Calculated properties

Crystal & Space group & Functional & Result \\
\hline
Mn$_{5}$Rh$_{6}$Si (manganese rhodium silicide) & Immm & DFT (r2SCAN) & ħω_p 3.00 eV; root mean square (RMS) electron velocity on the Fermi surface 3.37 ×10⁵ m/s; ρλ 20.9 ×10⁻¹⁶ Ω m²; smallest principal plasma frequency 1.74 eV; maximum Drude plasma frequency 3.72 eV; figure of merit ρλ along the optimal transport axis 14.9 ×10⁻¹⁶ Ω m² \\
intermetallic LaPdPtGa$_{2}$ & P4/nmm & DFT (r2SCAN) & ħω_p 4.32 eV; root mean square (RMS) electron velocity on the Fermi surface 4.77 ×10⁵ m/s; ρλ 13.7 ×10⁻¹⁶ Ω m²; smallest principal plasma frequency 2.52 eV; maximum Drude plasma frequency 4.98 eV; figure of merit ρλ along the optimal transport axis 10.3 ×10⁻¹⁶ Ω m² \\
Sr2CaZn2 & P4/mbm & DFT (r2SCAN) & ħω_p 3.35 eV; root mean square (RMS) electron velocity on the Fermi surface 3.80 ×10⁵ m/s; ρλ 17.8 ×10⁻¹⁶ Ω m²; smallest principal plasma frequency 3.33 eV; maximum Drude plasma frequency 3.41 eV; figure of merit ρλ along the optimal transport axis 17.3 ×10⁻¹⁶ Ω m² \\
intermetallic LaRh$_{2}$Sn$_{4}$ & Pnma & DFT (r2SCAN) & ħω_p 2.74 eV; root mean square (RMS) electron velocity on the Fermi surface 4.41 ×10⁵ m/s; ρλ 31.5 ×10⁻¹⁶ Ω m²; smallest principal plasma frequency 1.49 eV; maximum Drude plasma frequency 4.00 eV; figure of merit ρλ along the optimal transport axis 15.9 ×10⁻¹⁶ Ω m² \\
Y3AgIn2 & P-3m1 & DFT (r2SCAN) & ħω_p 2.27 eV; root mean square (RMS) electron velocity on the Fermi surface 2.88 ×10⁵ m/s; ρλ 30.6 ×10⁻¹⁶ Ω m²; smallest principal plasma frequency 2.09 eV; maximum Drude plasma frequency 2.35 eV; figure of merit ρλ along the optimal transport axis 28.5 ×10⁻¹⁶ Ω m² \\
intermetallic Y$_{4}$Co$_{3}$Cu & Pmm2 & DFT (r2SCAN) & ħω_p 1.56 eV; root mean square (RMS) electron velocity on the Fermi surface 1.89 ×10⁵ m/s; ρλ 42.1 ×10⁻¹⁶ Ω m²; smallest principal plasma frequency 1.43 eV; maximum Drude plasma frequency 1.76 eV; figure of merit ρλ along the optimal transport axis 37.1 ×10⁻¹⁶ Ω m² \\
intermetallic CrMn & Pm$\bar{3}$m & DFT (r2SCAN) & ħω_p 5.21 eV; root mean square (RMS) electron velocity on the Fermi surface 4.70 ×10⁵ m/s; ρλ 9.40 ×10⁻¹⁶ Ω m²; degree of transport spin polarisation 61 % \\
intermetallic Y$_{5}$MgIn$_{4}$ & P4/mmm & DFT (r2SCAN) & ħω_p 2.96 eV; root mean square (RMS) electron velocity on the Fermi surface 4.19 ×10⁵ m/s; ρλ 25.9 ×10⁻¹⁶ Ω m²; smallest principal plasma frequency 2.09 eV; maximum Drude plasma frequency 3.30 eV; figure of merit ρλ along the optimal transport axis 21.3 ×10⁻¹⁶ Ω m² \\
intermetallic Ca$_{2}$Au$_{7}$Zn$_{12}$ & P$\bar{3}$ & DFT (r2SCAN) & ħω_p 5.07 eV; root mean square (RMS) electron velocity on the Fermi surface 7.51 ×10⁵ m/s; ρλ 15.3 ×10⁻¹⁶ Ω m²; smallest principal plasma frequency 4.54 eV; maximum Drude plasma frequency 6.00 eV; figure of merit ρλ along the optimal transport axis 11.1 ×10⁻¹⁶ Ω m² \\
Hf$_{3}$Si (hafnium silicide) & Pm$\bar{3}$n & DFT (r2SCAN) & ħω_p 4.32 eV; root mean square (RMS) electron velocity on the Fermi surface 3.60 ×10⁵ m/s; ρλ 9.96 ×10⁻¹⁶ Ω m² \\
intermetallic Ni$_{4}$Cu$_{5}$ & I4/mmm & DFT (r2SCAN) & ħω_p 3.57 eV; root mean square (RMS) electron velocity on the Fermi surface 3.13 ×10⁵ m/s; ρλ 13.9 ×10⁻¹⁶ Ω m²; smallest principal plasma frequency 3.35 eV; maximum Drude plasma frequency 3.99 eV; figure of merit ρλ along the optimal transport axis 11.5 ×10⁻¹⁶ Ω m² \\
ZrNbIn2 & P4/mmm & DFT (r2SCAN) & ħω_p 4.63 eV; root mean square (RMS) electron velocity on the Fermi surface 6.29 ×10⁵ m/s; ρλ 15.3 ×10⁻¹⁶ Ω m²; smallest principal plasma frequency 4.27 eV; maximum Drude plasma frequency 4.80 eV; figure of merit ρλ along the optimal transport axis 15.0 ×10⁻¹⁶ Ω m² \\
Ag2Au4Sb & I4/mmm & DFT (r2SCAN) & ħω_p 6.14 eV; root mean square (RMS) electron velocity on the Fermi surface 9.31 ×10⁵ m/s; ρλ 13.3 ×10⁻¹⁶ Ω m²; smallest principal plasma frequency 6.02 eV; maximum Drude plasma frequency 6.19 eV; figure of merit ρλ along the optimal transport axis 12.9 ×10⁻¹⁶ Ω m² \\
PuIBr & C2/m & r2SCAN+rVV10 & ħω_p 0.64 eV; root mean square (RMS) electron velocity on the Fermi surface 0.95 ×10⁵ m/s; ρλ 162 ×10⁻¹⁶ Ω m²; smallest principal plasma frequency 0.12 eV; maximum Drude plasma frequency 0.80 eV; figure of merit ρλ along the optimal transport axis 104 ×10⁻¹⁶ Ω m² \\
intermetallic Sr$_{8}$Pd$_{2}$Ga & Cm & DFT (r2SCAN) & ħω_p 1.30 eV; root mean square (RMS) electron velocity on the Fermi surface 2.29 ×10⁵ m/s; ρλ 74.1 ×10⁻¹⁶ Ω m²; smallest principal plasma frequency 1.27 eV; maximum Drude plasma frequency 1.34 eV; figure of merit ρλ along the optimal transport axis 70.1 ×10⁻¹⁶ Ω m² \\
hexagonal YPdAl & P$\bar{6}$2m & DFT (r2SCAN) & ħω_p 3.89 eV; root mean square (RMS) electron velocity on the Fermi surface 4.15 ×10⁵ m/s; ρλ 14.5 ×10⁻¹⁶ Ω m²; smallest principal plasma frequency 3.07 eV; maximum Drude plasma frequency 5.15 eV; figure of merit ρλ along the optimal transport axis 8.52 ×10⁻¹⁶ Ω m² \\
intermetallic V$_{6}$PdPt & Pm$\bar{3}$ & DFT (r2SCAN) & ħω_p 2.51 eV; root mean square (RMS) electron velocity on the Fermi surface 1.84 ×10⁵ m/s; ρλ 15.8 ×10⁻¹⁶ Ω m² \\
intermetallic La$_{2}$CuGa$_{3}$ & Fmmm & DFT (r2SCAN) & ħω_p 2.82 eV; root mean square (RMS) electron velocity on the Fermi surface 3.00 ×10⁵ m/s; ρλ 22.1 ×10⁻¹⁶ Ω m²; smallest principal plasma frequency 2.75 eV; maximum Drude plasma frequency 2.88 eV; figure of merit ρλ along the optimal transport axis 18.1 ×10⁻¹⁶ Ω m² \\
intermetallic Sr$_{4}$Cu$_{2}$Al$_{3}$ & C2/m & DFT (r2SCAN) & ħω_p 2.92 eV; root mean square (RMS) electron velocity on the Fermi surface 4.02 ×10⁵ m/s; ρλ 25.9 ×10⁻¹⁶ Ω m²; smallest principal plasma frequency 2.29 eV; maximum Drude plasma frequency 3.61 eV; figure of merit ρλ along the optimal transport axis 20.4 ×10⁻¹⁶ Ω m² \\
Ca4Pt2Ag & R-3m & DFT (r2SCAN) & ħω_p 3.44 eV; root mean square (RMS) electron velocity on the Fermi surface 5.44 ×10⁵ m/s; ρλ 23.3 ×10⁻¹⁶ Ω m²; smallest principal plasma frequency 3.30 eV; maximum Drude plasma frequency 3.50 eV; figure of merit ρλ along the optimal transport axis 22.3 ×10⁻¹⁶ Ω m² \\
intermetallic Sr$_{5}$ZnIn$_{2}$ & Pbam & DFT (r2SCAN) & ħω_p 1.03 eV; root mean square (RMS) electron velocity on the Fermi surface 2.64 ×10⁵ m/s; ρλ 135 ×10⁻¹⁶ Ω m²; smallest principal plasma frequency 0.80 eV; maximum Drude plasma frequency 1.17 eV; figure of merit ρλ along the optimal transport axis 113 ×10⁻¹⁶ Ω m² \\
Sc3Fe2Sn4 & C2/m & DFT (r2SCAN) & ħω_p 2.18 eV; root mean square (RMS) electron velocity on the Fermi surface 2.94 ×10⁵ m/s; ρλ 32.3 ×10⁻¹⁶ Ω m²; smallest principal plasma frequency 1.49 eV; maximum Drude plasma frequency 2.68 eV; figure of merit ρλ along the optimal transport axis 22.6 ×10⁻¹⁶ Ω m² \\
Cu$_{6}$CoO$_{8}$ (copper cobalt oxide) & Fm$\bar{3}$m & r2SCAN+U & ħω_p 1.77 eV; root mean square (RMS) electron velocity on the Fermi surface 2.47 ×10⁵ m/s; ρλ 44.2 ×10⁻¹⁶ Ω m²; degree of transport spin polarisation 100 % \\
intermetallic La$_{3}$Cu$_{4}$Zn$_{2}$ & C2/m & DFT (r2SCAN) & ħω_p 4.33 eV; root mean square (RMS) electron velocity on the Fermi surface 4.83 ×10⁵ m/s; ρλ 13.9 ×10⁻¹⁶ Ω m²; smallest principal plasma frequency 3.68 eV; maximum Drude plasma frequency 4.71 eV; figure of merit ρλ along the optimal transport axis 12.0 ×10⁻¹⁶ Ω m² \\
intermetallic ZrAuSn$_{2}$ & P4/mmm & DFT (r2SCAN) & ħω_p 5.64 eV; root mean square (RMS) electron velocity on the Fermi surface 7.30 ×10⁵ m/s; ρλ 12.7 ×10⁻¹⁶ Ω m²; smallest principal plasma frequency 5.60 eV; maximum Drude plasma frequency 5.66 eV; figure of merit ρλ along the optimal transport axis 12.6 ×10⁻¹⁶ Ω m² \\
intermetallic Nb$_{5}$In & P4/mmm & DFT (r2SCAN) & ħω_p 4.48 eV; root mean square (RMS) electron velocity on the Fermi surface 4.36 ×10⁵ m/s; ρλ 11.4 ×10⁻¹⁶ Ω m²; smallest principal plasma frequency 3.47 eV; maximum Drude plasma frequency 4.91 eV; figure of merit ρλ along the optimal transport axis 9.73 ×10⁻¹⁶ Ω m² \\
C36 Laves phase MgNi$_{2}$ & - & DFT (r2SCAN) & ħω_p 3.43 eV; root mean square (RMS) electron velocity on the Fermi surface 2.71 ×10⁵ m/s; ρλ 13.5 ×10⁻¹⁶ Ω m²; smallest principal plasma frequency 2.28 eV; maximum Drude plasma frequency 3.87 eV; figure of merit ρλ along the optimal transport axis 11.1 ×10⁻¹⁶ Ω m² \\
Ba$_{2}$Zn$_{3}$Ga$_{4}$Ge (barium zinc gallium germanide) & P$\bar{4}$m2 & DFT (r2SCAN) & ħω_p 4.11 eV; root mean square (RMS) electron velocity on the Fermi surface 6.32 ×10⁵ m/s; ρλ 20.0 ×10⁻¹⁶ Ω m²; smallest principal plasma frequency 2.35 eV; maximum Drude plasma frequency 4.75 eV; figure of merit ρλ along the optimal transport axis 15.2 ×10⁻¹⁶ Ω m² \\
intermetallic Nb$_{3}$Ni$_{3}$Rh$_{2}$ & Pmmm & DFT (r2SCAN) & ħω_p 4.22 eV; root mean square (RMS) electron velocity on the Fermi surface 3.39 ×10⁵ m/s; ρλ 10.6 ×10⁻¹⁶ Ω m²; smallest principal plasma frequency 3.80 eV; maximum Drude plasma frequency 4.66 eV; figure of merit ρλ along the optimal transport axis 8.61 ×10⁻¹⁶ Ω m² \\
Gd$_{3}$OsAl$_{3}$Ge$_{2}$ (gadolinium osmium aluminum germanide) & P$\bar{6}$2m & DFT (r2SCAN) & ħω_p 2.17 eV; root mean square (RMS) electron velocity on the Fermi surface 4.01 ×10⁵ m/s; ρλ 45.9 ×10⁻¹⁶ Ω m²; smallest principal plasma frequency 2.10 eV; maximum Drude plasma frequency 2.30 eV; figure of merit ρλ along the optimal transport axis 42.5 ×10⁻¹⁶ Ω m² \\
intermetallic LaAg$_{2}$Zn$_{2}$ & I4/mmm & DFT (r2SCAN) & ħω_p 5.26 eV; root mean square (RMS) electron velocity on the Fermi surface 5.56 ×10⁵ m/s; ρλ 10.7 ×10⁻¹⁶ Ω m²; smallest principal plasma frequency 4.07 eV; maximum Drude plasma frequency 5.77 eV; figure of merit ρλ along the optimal transport axis 9.01 ×10⁻¹⁶ Ω m² \\
intermetallic Sr$_{5}$Mg$_{4}$Ag & P4/mmm & DFT (r2SCAN) & ħω_p 4.23 eV; root mean square (RMS) electron velocity on the Fermi surface 5.17 ×10⁵ m/s; ρλ 16.6 ×10⁻¹⁶ Ω m²; smallest principal plasma frequency 4.05 eV; maximum Drude plasma frequency 4.31 eV; figure of merit ρλ along the optimal transport axis 15.9 ×10⁻¹⁶ Ω m² \\